{"compound": "CdAg2SiSeTe3", "space_group": "Cm", "method": "HSE06 hybrid DFT", "electron effective mass m* [m_e]": 0.12}
{"compound": "EuHCl (europium hydride chloride)", "space_group": "P4/nmm", "method": "BEEF-vdW", "largest on-site spin moment [Bohr magnetons]": 6.664}
{"compound": "strontium molybdenum selenide (SrMo6Se8)", "space_group": "R-3", "system": "Te at the Se position (3-fold site), 1 in every 16 substituted", "method": "optPBE-vdW", "mean density of states in a window of roughly ±0.4 eV centred on EF [states/eV per atom]": 0.384}
{"compound": "Ge2PN3", "space_group": "P21", "method": "r2SCAN meta-GGA", "electron effective mass m* [m_e]": 0.57}
{"compound": "Ag2CuAl4 intermetallic", "space_group": "R3m", "system": "In at the Al position (next to 3 Ag, 6 Al and 3 Cu), 1 in every 16 substituted", "method": "MACE-MPA-0 (machine-learned potential)", "substitution energy E_sub [eV]": 0.5}
{"compound": "(010) BiLaO2Se surface", "space_group": "P21/m", "system": "film thickness 6.1 Å", "method": "PBEsol+D3", "remark": "doubtful: it includes the strain energy of another functional's geometry", "γ_surf [J m-2]": 1.0}
{"compound": "lanthanum gold silicide (LaAuSi)", "space_group": "P63/mmc", "system": "Cu at the Au position, x_Cu = 25%", "method": "r2SCAN+SOC", "mean density of states in a window of roughly ±0.4 eV centred on EF [states/eV per atom]": 0.498}
{"compound": "Ti5VRh6 intermetallic", "space_group": "Immm", "system": "(001) surface, film thickness 18.1 Å", "method": "HSE06 hybrid DFT", "mean density of states in a window of roughly ±0.2 eV centred on EF [states/eV per atom]": 0.465}
{"compound": "orthorhombic zinc silicon nitride", "system": "Pd at the Si position, 1 in every 8 substituted", "method": "DD-r2SCANH", "remark": "doubtful", "computed width of the largest electronic gap close to EF [eV]": 1.979}
{"compound": "(100) Zn3SSeTe surface", "space_group": "Imm2", "system": "film thickness 4.0 Å", "method": "DFT (PBEsol)", "ionization potential (IP) [eV]": 5.2}
{"compound": "SrHfO3", "space_group": "Cmcm", "system": "Re substituting for Sr (8-fold site), 1 in 8", "method": "HSE06 hybrid DFT", "computed width of the largest electronic gap close to EF [eV]": 1.893, "computed energy of the lowest unoccupied state relative to the highest occupied state [eV]": 1.886, "total magnetization of the cell [Bohr magnetons]": 3, "largest on-site spin moment [Bohr magnetons]": 1.690, "experiment": "undoped SrHfO3 (cubic perovskite, Pm-3m): band gap 6.1 eV"}
{"compound": "Y3Pd2Al", "space_group": "P4/mmm", "method": "v2-sregTM", "computed energy band gap [eV]": 0.0}
{"compound": "scandium indium gallium nitride (ScIn4GaN6)", "space_group": "P3", "method": "GAM", "computed width of the largest electronic gap close to EF [eV]": 1.147, "computed energy of the lowest unoccupied state relative to the highest occupied state [eV]": 1.147}
{"compound": "rubidium potassium zirconium chloride (RbKZrCl6)", "space_group": "I-4", "method": "DFT (PBEsol)", "volume per atom [Å³/atom]": 29}
{"compound": "Sr5Au4Ge", "space_group": "P4/mmm", "system": "(101) surface, 11.0 Å film", "method": "DFT (PBEsol)", "γ_surf [J m-2]": 0.8}
{"compound": "CoPt2Ni3 intermetallic", "space_group": "P-3m1", "system": "(10-10) surface, film thickness 9.1 Å", "method": "HSE06 hybrid DFT", "remark": "doubtful: the run may have ended in a false, metastable or unconverged electronic or spin state", "magnetic moment [μ_B/atom]": 0.9}
{"compound": "Cr3PtAu4 intermetallic", "space_group": "Cmmm", "method": "DFT (PBEsol)", "remark": "not the ground state; doubtful: it relaxed to a cell whose proportions differ from the given one's by over 8%", "volume per atom [Å³/atom]": 16}
{"compound": "tetragonal SrTiO3", "space_group": "I4/mcm", "system": "Ge substituting for Ti, 1 in 8", "method": "SOGGA", "substitution energy E_sub [eV]": 4.1}
{"compound": "ZrS (zirconium monosulfide)", "space_group": "P4/nmm", "system": "Li at the Zr position, x_Li = 25%", "method": "HSE06 hybrid DFT", "mean density of states in a window of roughly ±0.4 eV centred on EF [states/eV per atom]": 0.282}
{"compound": "hafnium zirconium titanium sulfide (Hf2ZrTi2S10)", "space_group": "C2/m", "system": "free-standing 2D crystal, 1-layer-thick film", "method": "r2SCAN+D3(BJ)", "computed energy band gap [eV]": 0.8}
{"compound": "Sc3PdAg2 intermetallic", "space_group": "P4/mmm", "system": "neutral Pd monovacancy, 24-atom supercell, elemental reference states", "method": "r2SCAN meta-GGA", "E_f [eV]": 2.5}
{"compound": "Ta3MnRu2 intermetallic", "space_group": "P4/mmm", "system": "(110) surface, film thickness 8.6 Å", "method": "r2SCAN meta-GGA", "work function Φ [eV]": 4.6}
{"compound": "MgZn2N2", "space_group": "P-3m1", "system": "(10-11) surface, 5.1 Å film", "method": "HSEsol", "CBM depth below vacuum [eV]": 3.1}
{"compound": "MgCuAs", "space_group": "P3m1", "method": "MACE-MPA-0 (machine-learned potential)", "lowest zone-centre optic mode frequency (negative when imaginary) [cm-1]": 56.09}